| formula | symmetry | case | theory | remark | result |
|---|---|---|---|---|---|
| Ti2Co2NiSi4 (11-20) | #164 | 7.6 Å slab | HSE | doubtful: it includes the strain energy of another functional's geometry | γ_surf 1.97 J m-2 |
| scheelite-type CaMoO4 | I41/a | Ga substituting for Ca, 1 in 4 | LDA | - | net spin magnetic moment per cell 0.998 Bohr magnetons; largest local spin magnetic moment μ_spin 0.574 Bohr magnetons |
| Sr6Mg2N | #225 | neutral strontium vacancy defect (v_Sr), 36-atom host supercell, chemical potentials taken from the elemental phases | r2SCAN+SOC | - | E_f 1.11 eV |
| In2AlN2As | #44 | tin substituting for indium (Sn_In), 1 out of 10 | r²SCAN | - | substitutional energy 1.14 eV |
| Ti4PdZn | #123 | - | PBEsol+DMFT | - | maximum dynamically screened moment of a d shell in the paramagnetic state 0.121 Bohr magnetons; largest instantaneous d-shell magnetic moment 1.694 Bohr magnetons; quasiparticle mass enhancement 1.166 |
| Fe6GaGe | #123 | - | r²SCAN | - | density of states N(E) averaged over approximately EF ± 0.4 eV 0.758 states/eV per atom; spin polarization near EF -49.78 %; largest local spin magnetic moment μ_spin 2.553 Bohr magnetons |
| Ir4Al | #87 | - | optPBE-vdW | - | bulk modulus K 278 GPa |
| Ti2Ru2NiAl | #156 | neutral antisite nickel on the aluminum sublattice (Ni_Al), 36-atom host supercell, chemical potentials taken from the elemental phases | GGA-PBEsol | - | E_f 1.20 eV |
| TiNi2Si6 | #164 | - | GGA-PBEsol | - | C33 277.9 GPa; C44 87.11 GPa; Poisson's ratio (Voigt–Reuss–Hill average) 0.292; speed of sound (longitudinal, polycrystalline) 7.398 km/s; vt (polycrystal) 4.008 km/s; θD^el 552.8 K |
| SrMgPt2Sn | #119 | - | r²SCAN | - | cell volume per atom 22.2 Å^3/atom |
| Ga4NP2Sb (11-20) | #156 | 7.6 Å slab | HSE | - | ionisation energy 5.26 eV |
| ordered CdSe0.5Te0.5 (100) | #31 | 4.5 Å slab | GGA-PBEsol | - | EA 3.60 eV |
| TaMoN (11-20) | #160 | 7.4 Å slab | HSE | - | density of states N(E) averaged over approximately EF ± 0.2 eV 0.411 states/eV per atom |
| Co2AgSn4 | R-3m | (10-11) surface, 10.7 Å film | HISS | doubtful: it includes the strain energy of another functional's geometry | γ_surf 1.07 J m-2 |
| Zr2Zn3 | P4/mbm | (100) surface, 12.9 Å film | r2SCAN+D3(BJ)-ATM | - | computed band-gap energy 0.00 eV |
| Cu4MnHgGe2Te8 | Amm2 | - | r²SCAN | - | net spin moment 0.31 μB/atom |